Computed values

With r²SCAN on HSE06 geometries, we obtain for Ti on Mg's site next to a vacancy of Mg in MgO (Fm-3m) (charge +1, spin 1/2, about Cs symmetry, nucleus: Mg with 6 O at 2.01 to 2.23 Å, 2.23 Å from the atom with the most spin) (remark: HSE06, which gave the structure, may spread the hole too far; the isotropic part lacks core polarization) a ²⁵Mg isotropic hyperfine coupling constant of 4.29 MHz and an anisotropic ²⁵Mg hyperfine coupling constant b (A∥ = a + 2b) of -0.59 MHz.